{"compound": "copper (Cu)", "space_group": "Fm-3m", "system": "interstitial-substitutional C-F pair (F on the Cu site), 108-site cell, d_pair = 3.57 Å, 1 host neighbor in common, CN(C–Cu) = 6", "method": "r2SCAN meta-GGA", "excess relaxation volume of the pair over the two separated defects combined [Å3]": 0.4, "maximum host-atom displacement [Å]": 0.16, "Bader charge on C [e]": -0.94, "shortest C-Cu interatomic distance [Å]": 1.90, "Bader charge on F [e]": -0.76, "shortest F-Cu interatomic distance [Å]": 2.17}